Calculated properties

According to HSE06-D3(BJ)//r²SCAN+rVV10, the etch step (*O)3SiH + H2O(g) → (*O)2SiH(OH) + *OH (H2O breaking the Si-O back bond) on α-SiO₂ (cristobalite) (101) with 4.9 surface Si-H per nm² (A_cell = 1.63 nm²) (remark: r2SCAN+rVV10 missed its lab check on barriers) has an activation barrier (from the adsorbed state) of 1.49 eV, a transition-state energy (relative to the separated reactants) of 1.28 eV, a reverse barrier of 0.74 eV and an overall barrier (largest rise from any state to a later one) of 1.49 eV.